Task: estimate the transition-state theory on optB88-vdW//r2SCAN+rVV10 result for Mo(CO)6 adsorbed on a full inhibitor layer of octylphosphonic acid (bound by OctPO3H2 + OH* → PC8H18O3* + H2O; 4.1 per nm²), less one molecule per cell, on amorphous SiO2 with 4.1×10¹⁴ OH/cm² (surface cell area 1.45 nm², p = 10 Pa) (remark: not checked against measurements; one patch of a glass that a learned potential made; the reference layer relaxed to a lower form; the slab has a lower form; with estimated vibrations).
Answer: log10(equilibrium coverage) of the molecularly adsorbed species at 250 °C, as a fraction of sites and with reactions neglected -6.6

Q: What does transition-state theory on optB88-vdW//r2SCAN+rVV10 give for HfCl4 adsorbed on a full inhibitor layer of acetylacetone (enol) (bound by Hacac + OH* → C5H7O2* + H2O; 3.3 per nm²) on amorphous HfO2 with 6.7 OH per nm² (1.19 nm² cell, gas at 10 Pa) (remark: not checked against measurements; one patch of a glass that a learned potential made; the adsorbed precursor has a lower state, perhaps behind a barrier; with estimated vibrations)?
A: The log10(equilibrium coverage) of the molecularly adsorbed species at 250 °C, as a fraction of sites and with reactions neglected is -7.5.

Q: What does transition-state theory on optB88-vdW//r2SCAN+rVV10 give for Mo(CO)6 adsorbed on a full inhibitor layer of pyridine (bound by pyridine → C5H4N* + ½ H2; 4.5 per nm²) on bare TiN(100) (1.78 nm² cell, gas at 10 Pa) (remark: not checked against measurements; its electronic state is in doubt; with estimated vibrations)?
A: The log10(equilibrium coverage) of the molecularly adsorbed species at 250 °C, as a fraction of sites and with reactions neglected is -7.7.

Task: estimate the transition-state theory on optB88-vdW//r2SCAN+rVV10 result for MoCl5 adsorbed on a full inhibitor layer of phenylphosphonic acid (bound by PhPO3H2 → PC6H6O3* + ½ H2; 2.0 per nm²) on bare W(110) (1.48 nm² cell, gas at 10 Pa) (remark: not checked against measurements; the adsorbed precursor is ionized, so this holds only at about one per cell; with estimated vibrations).
Answer: log10(equilibrium coverage) of the molecularly adsorbed species at 400 °C, as a fraction of sites and with reactions neglected 0.0